r2SCAN predicts that Ga4PAsSb2 in Cm (+4.5% shear strain between [001] and [010]) (remark: doubtful: the k-mesh, or the interpolation on it, may be too coarse) has a DOS within ~0.2 eV of EF of 0.015 states/eV per atom.
rev-vdW-DF2 predicts that SbOI3 in C2/m has a DOS within ~0.2 eV of EF of 0.525 states/eV per atom.